Simulation summary

When ZrNbC2 (R-3m) is calculated with r²SCAN, the mean atomic volume is 12.1 Å^3/atom. When NiAs-type ScTe is calculated with PBE, the mean atomic volume is 25.7 Å^3/atom.